First-principles data

HISS gives Zr<sub>5</sub>Hg in P4/mmm, tetragonal (on the lattice of Zr5Zn) a lowest optical phonon at the zone centre (negative if imaginary) of 72.03 cm⁻¹. PET-OMat-S (machine-learned potential) predicts that antifluorite Mg<sub>2</sub>C has a lowest optical phonon at the zone centre (negative if imaginary) of 362.4 cm⁻¹. r2SCAN meta-GGA gives MgCdZn3O5 in R3m a lowest optical phonon at the zone centre (negative if imaginary) of 36.77 cm⁻¹. r2SCAN meta-GGA gives Mg<sub>3</sub>SnS<sub>4</sub> in P4/mmm, tetragonal (+1.8% shear strain between [100] and [001]) a lowest optical phonon at the zone centre (negative if imaginary) of 68.92 cm⁻¹. MACE-MPA-0 (machine-learned potential) predicts that BrK2NaO in P4/mmm, No. 123 has a lowest optical phonon at the zone centre (negative if imaginary) of 58.75 cm⁻¹. DFT (PBEsol) predicts that CuAgIn<sub>2</sub>S<sub>2</sub>Se<sub>2</sub> in P1, triclinic has a lowest optical phonon at the zone centre (negative if imaginary) of 44.22 cm⁻¹. MACE-MPA-0 (machine-learned potential) predicts that Ba<sub>4</sub>Zr<sub>3</sub>O<sub>10</sub> in I4/mmm, tetragonal has a lowest optical phonon at the zone centre (negative if imaginary) of 51.32 cm⁻¹. DFT (PBEsol) predicts that Hf<sub>2</sub>BTe in R-3m, rhombohedral has a lowest optical phonon at the zone centre (negative if imaginary) of 115.8 cm⁻¹, a resistivity from phonons at 300 K (in the basal plane) of 18.91 μΩ cm, a resistivity from phonons at 300 K (along c) of 130.4 μΩ cm, an electron-phonon coupling constant λ of 0.395 and an electrons' mean free path at 300 K of 6.517 nm. r2SCAN+D3(BJ)-ATM gives K<sub>2</sub>HfCl<sub>4</sub>Br<sub>2</sub> in I4/m, tetragonal (on the lattice of Rb2HfCl4Br2) a lowest optical phonon at the zone centre (negative if imaginary) of 28.57 cm⁻¹, a mean electronic relative permittivity of 2.842, a long-wavelength refractive index (mean over directions) of 1.686 and a birefringence (extraordinary less ordinary index) of 0.045. DFT-LDA gives Mg<sub>2</sub>NH in R-3m, rhombohedral a lowest optical phonon at the zone centre (negative if imaginary) of 300.6 cm⁻¹. DFT (PBEsol) predicts that Ca<sub>2</sub>AuO<sub>2</sub>I in R-3m, rhombohedral has a lowest optical phonon at the zone centre (negative if imaginary) of 57.19 cm⁻¹, a mean electronic relative permittivity of 4.779, a mean lattice thermal conductivity at 300 K of 4.320 W/(m K), a lattice thermal conductivity across the c axis at 300 K of 5.074 W/(m K), a lattice thermal conductivity along the c axis at 300 K of 2.810 W/(m K) and a mean lattice thermal conductivity at 300 K with a single isotope of each element of 4.349 W/(m K). MACE-MPA-0+D3(BJ) (machine-learned potential) predicts that bcc SF<sub>6</sub> (at 8 GPa) has a lowest optical phonon at the zone centre (negative if imaginary) of -100.6 cm⁻¹.